| crystal | symmetry | system | method | result |
|---|---|---|---|---|
| Hf$_{2}$Ni$_{2}$Ga | - | slab model of the (101) surface, approximately 12 Å thick, indexed in the unit cell of the ordered structure | GGA-PBEsol | near-Fermi-level density of states (DOS, window half-width ≈ 0.2 eV) 0.708 states/eV per atom |
| hexagonal TaSn$_{2}$ | P6$_{2}$22 | - | r²SCAN | near-Fermi-level density of states (DOS, window half-width ≈ 0.2 eV) 0.477 states/eV per atom |
| tetragonal SrCuGaSi$_{2}$ | I$\bar{4}$m2 | - | HSEsol | near-Fermi-level density of states (DOS, window half-width ≈ 0.2 eV) 0.148 states/eV per atom |
| tetragonal Fe$_{2}$CoPt (1 0 0) | I$\bar{4}$m2 | 7.2-Å-thick slab | r²SCAN | near-Fermi-level density of states (DOS, window half-width ≈ 0.2 eV) 0.610 states/eV per atom; spin polarization near the Fermi level -59.25 %; maximum spin magnetic moment on a single atom 3.278 Bohr magnetons |
| Ti$_{5}$Ru$_{6}$As | - | slab model of the (001) surface, slab thickness of about 13 Å, indexed in the ordered cell, Ti atoms nearest the surface replaced with V | r²SCAN | near-Fermi-level density of states (DOS, window half-width ≈ 0.2 eV) 0.620 states/eV per atom; spin polarization near the Fermi level 15.33 %; maximum spin magnetic moment on a single atom 1.597 Bohr magnetons |
| rhombohedral AuCu$_{5}$Sn$_{6}$ (11$\bar{2}$0) | R$\bar{3}$ | 3.6-Å-thick slab | GGA-PBEsol | near-Fermi-level density of states (DOS, window half-width ≈ 0.2 eV) 0.586 states/eV per atom |
| tetragonal Ti$_{2}$Ir | I4/mmm | - | mTASK | near-Fermi-level density of states (DOS, window half-width ≈ 0.2 eV) 0.361 states/eV per atom; mean Fermi speed 5.078 10⁵ m/s |
| Zr$_{2}$AlSi$_{2}$ | - | slab model of the (100) surface, slab thickness of about 8 Å, indexed in the ordered cell, Al atoms nearest the surface replaced with In | HSE | near-Fermi-level density of states (DOS, window half-width ≈ 0.2 eV) 0.469 states/eV per atom |
| hexagonal Y$_{2}$RhGa$_{3}$ (10$\bar{1}$0) | P6$_{3}$/mmc | 4.7-Å-thick slab | HSE | near-Fermi-level density of states (DOS, window half-width ≈ 0.2 eV) 0.614 states/eV per atom |
| CrB-type ScSi (1 0 0) | Cmcm | 9.9-Å-thick slab | GGA-PBEsol | near-Fermi-level density of states (DOS, window half-width ≈ 0.2 eV) 0.835 states/eV per atom |
| tetragonal ordered MgZr$_{0.5}$Ti$_{0.5}$ (1 1 0) | P4mm | 4.2-Å-thick slab | SCAN+rVV10 | near-Fermi-level density of states (DOS, window half-width ≈ 0.2 eV) 1.162 states/eV per atom |
| orthorhombic ZrPd$_{2}$Cu | Pmmn | - | rev-vdW-DF2 | near-Fermi-level density of states (DOS, window half-width ≈ 0.2 eV) 0.408 states/eV per atom |
| monoclinic TiNbSi$_{4}$ (0 0 1) | C2/m | 21.5-Å-thick slab | GGA-PBEsol | near-Fermi-level density of states (DOS, window half-width ≈ 0.2 eV) 0.415 states/eV per atom |
| tetragonal LaIr$_{2}$SnSb | P4/nmm | - | HISS+SOC | near-Fermi-level density of states (DOS, window half-width ≈ 0.2 eV) 0.359 states/eV per atom |
| rhombohedral BaHfP$_{2}$ | R$\bar{3}$m | - | DFT-LDA | near-Fermi-level density of states (DOS, window half-width ≈ 0.2 eV) 0.189 states/eV per atom; mean Fermi speed 5.349 10⁵ m/s |
| tetragonal RuNiCuAl$_{2}$ (1 0 0) | I4mm | 8.9-Å-thick slab | HSE | near-Fermi-level density of states (DOS, window half-width ≈ 0.2 eV) 0.279 states/eV per atom |
| monoclinic PbO$_{2}$ | C2/m | - | optB86b-vdW | near-Fermi-level density of states (DOS, window half-width ≈ 0.2 eV) 0.128 states/eV per atom |
| Nb$_{4}$SiBi$_{2}$ | - | slab model of the (100) surface, approximately 10 Å thick, indexed in the unit cell of the ordered structure | HSE03 | near-Fermi-level density of states (DOS, window half-width ≈ 0.2 eV) 0.598 states/eV per atom |
| orthorhombic Sc$_{5}$ZrRh$_{6}$ (0 1 0) | Cmmm | 13.5-Å-thick slab | HSE | near-Fermi-level density of states (DOS, window half-width ≈ 0.2 eV) 0.523 states/eV per atom |
| tetragonal SrMnPdAs$_{2}$ | I$\bar{4}$m2 | - | GGA-PBEsol | near-Fermi-level density of states (DOS, window half-width ≈ 0.2 eV) 0.547 states/eV per atom; spin polarization near the Fermi level 12.30 %; isotropic shear modulus μ (Hill approximation) 28.48 GPa; aggregate Young's modulus Y (VRH) 74.65 GPa; C11 134.5 GPa; C12 38.40 GPa |
| monoclinic In$_{2}$Sb$_{2}$S$_{3}$Te$_{3}$ | Pm | - | MGGAC | near-Fermi-level density of states (DOS, window half-width ≈ 0.2 eV) 0.191 states/eV per atom |
| tetragonal WCo$_{2}$Al | P4/mmm | - | HSE | near-Fermi-level density of states (DOS, window half-width ≈ 0.2 eV) 0.216 states/eV per atom; mean Fermi speed 7.672 10⁵ m/s |
| AgCu2Al | Pmmn | (001) surface, 14.0 Å film | r2SCAN+SOC | near-Fermi-level density of states (DOS, window half-width ≈ 0.2 eV) 0.275 states/eV per atom |
| cubic TiTaMoCo (1 1 0) | F$\bar{4}$3m | 8.7-Å-thick slab | N12 | near-Fermi-level density of states (DOS, window half-width ≈ 0.2 eV) 0.900 states/eV per atom |